At the TASK level, interstitial H near the interface of amorphous Al2O3 on ZnO(11-20) (2.7 Å into the amorphous Al2O3 from interface 1, bonded to 1 O at charge +1, bonded to 2 Al at charge -1) (remark: one site in one model; shallow levels aren't counted) shows a q (E_VBM ≤ EF ≤ E_CBM, ZnO) of 1 e.